Computed values

Crystal, Symmetry, Functional, E_f [eV atom⁻¹]
Pd4InSn2Sb, #139, HSE, -0.4